Computed values

## SnZnAu2SeTe3 (Cm)
MACE-MPA-0 (machine-learned potential) results
lowest optical-branch frequency at the BZ center (negative for an imaginary mode): 11.32 cm-1

## BaAs (P-62m)
r²SCAN results
electron effective mass m*: 0.28 m0

## AlInSc2N4 (P2/m)
r²SCAN results
E_f: -1.3 eV per atom

## mitrofanovite Pt3Te4
rVV10 results
E_f: -0.2 eV per atom

## TiMoReS6 (Cm)
HSE06+D3(BJ) results
density of electronic states g(E) within roughly 0.2 eV on either side of the Fermi level: 0.116 states/eV per atom

## SrBa2SO6 (Fm-3m)
sX-LDA results
theoretical band gap Eg: 5.3 eV

## CuHf2As4 (P-4m2)
r²SCAN results
E_f: -0.7 eV per atom

## PbMg2SiSb4 (I-4), (001)-plane biaxial strain: -1.6%
r²SCAN results
lowest optical-branch frequency at the BZ center (negative for an imaginary mode): 40.54 cm-1

## K3BAsP (Cc)
r²SCAN results
static dielectric constant ε0: 9

## Ga2AlAg3O6 (C2/m), under uniaxial strain of +2% in the [001] direction
MS1 results
E(ε) − E(0): 3.177 meV/atom
applied uniaxial stress (σ > 0 for tension): 4.264 GPa

## La3Bi2Se (Immm), on the lattice of La3Bi2Te
HSE results
theoretical band gap Eg: 0.0 eV

## Fe3YLa2Si6 (C2/m), under +3.38% shear between [100] and [010]
DFT-LDA results
density of electronic states g(E) within roughly 0.4 eV on either side of the Fermi level: 0.750 states/eV per atom

## CoPdO2 delafossite
RPA@r2SCAN results
E_f: -1.0 eV per atom

## Zr4SeS3 (I4mm)
LAK results
theoretical band gap Eg: 0.0 eV

## AlCuRu2 (Fm-3m)
HSE results
shear sound speed (polycrystalline): 3.230 km s⁻¹
Debye temperature (elastic): 458.7 K

## SrRh2As2 (I4/mmm)
GGA-PBEsol results
elastic constant C33: 89.71 GPa
elastic constant C44: 24.83 GPa
isotropic Poisson ratio (VRH): 0.324
longitudinal sound velocity vl (polycrystalline): 4.168 km s⁻¹
shear sound speed (polycrystalline): 2.128 km s⁻¹
Debye temperature (elastic): 264.5 K

## Al6RhNi3 (Amm2)
TPSS results
remark: doubtful: it includes the strain energy of another functional's geometry
mixing energy relative to Ni2Al3 and Rh2Al3 in the I4/mmm structure: 11.41 meV/atom

## AuBa2 (R-3m), at the lattice parameters of Ba2Pt
r²SCAN results
resistivity–mean free path product in the basal plane: 25.66 10⁻¹⁶ Ω m²
ρλ figure of merit for c-axis transport: 17.11 10⁻¹⁶ Ω m²

## RhCuF4 (Cmmm)
rVV10 results
cell volume per atom: 13 A^3/atom

## Cr2Ta2C3 (C2/m), +1% biaxial strain in the (010) plane
GGA-PBEsol results
density of electronic states g(E) within roughly 0.2 eV on either side of the Fermi level: 0.476 states/eV per atom
E(ε) − E(0): 3.783 meV/atom
mean biaxial stress (tension positive): 5.645 GPa

## τ-manganese aluminum (P4/mmm), under uniaxial strain of +1% in the [100] direction
HSE results
remark: doubtful
cell volume per atom: 15 A^3/atom

## Si5Ge3 (P1)
TPSS results
density of electronic states g(E) within roughly 0.4 eV on either side of the Fermi level: 0.151 states/eV per atom

## RuTaK2O6 (Fm-3m)
HSE results
remark: doubtful: the cells may be in different spin or electronic states, so their differences needn't come from the stated change
theoretical band gap Eg: 1.1 eV

## ilmenite-type MgGeO3 (R-3)
r²SCAN results
a: 4.943 Å
cell parameter along the c axis: 13.75 Å
mass per unit volume: 4.964 g/cc
average nearest-neighbor distance ⟨dNN⟩: 1.894 Å
shortest O nearest-neighbour distance: 1.863 Å
maximum first-shell bond length around oxygen: 2.176 Å
expt.: a = 4.936, c = 13.76 Å (ilmenite), density = 4.97 g/cm³ (ilmenite)

## Hg3CdSb4As4 (R3m)
GGA-PBEsol results
cell volume per atom: 25 A^3/atom

## Pb4SnSe5 (R-3m)
GFN1-xTB (tight binding) results
cell volume per atom: 25 A^3/atom

## BeMgCsCl5 (P1)
PET-OMat-S (machine-learned potential) results
cell volume per atom: 31 A^3/atom

## Mo3WO12 (Cm), +1.2% biaxial strain in the (001) plane
PET-MAD-S 1.6 (machine-learned potential) results
E(ε) − E(0): 1.746 meV/atom
mean biaxial stress (tension positive): 1.532 GPa

## PtIrSr2Ge6 (Amm2)
GGA-PBEsol results
bulk modulus K: 93 GPa

## YCo2BSi (I4mm)
r2SCAN+rVV10 results
cell volume per atom: 13 A^3/atom

## lithium oxide (Fm-3m)
evGW0@r2SCAN results
theoretical band gap Eg: 7.8 eV
expt.: band gap = 8.0 eV (single crystal)

## B19 TiPt (Pmma), +1% biaxial strain in the (001) plane
r²SCAN results
maximum first-shell bond length around titanium: 3.019 Å
ε⊥ (normal to the (001) plane): -0.742 %